Calculations on CsUIrO6 (space group Imma, orthorhombic) with DFT-r2SCAN yield a Néel transition temperature of 154 K, a mean-field ordering temperature of 384 K, a Curie–Weiss temperature of -133 K, a spin wave (SW) bandwidth WSW of 270 meV, a maximum magnon velocity v_max of 140 km s⁻¹ and a spin-wave velocity along the slowest direction of 29 km s⁻¹.

With DFT-r2SCAN, we obtain for LaCu2 (space group I41/amd, tetragonal) a smallest copper–copper separation d_min of 2.43 Å and a first-neighbor distance r(La–Cu) of 3.11 Å.

Calculations on Na2AgAlAs2 (space group Ibam, orthorhombic) with DFT-r2SCAN yield a me*[001] of 0.10 m_0, a me* along b of 0.14 m_0 and an electron effective mass along a of 0.19 m_0.

With DFT-r2SCAN, we obtain for CuSnSbS4 (space group Imma, orthorhombic) a stiffness coefficient c44 of 31.4 GPa, a stiffness coefficient c55 of 29.5 GPa and a stiffness coefficient c66 of 21.4 GPa.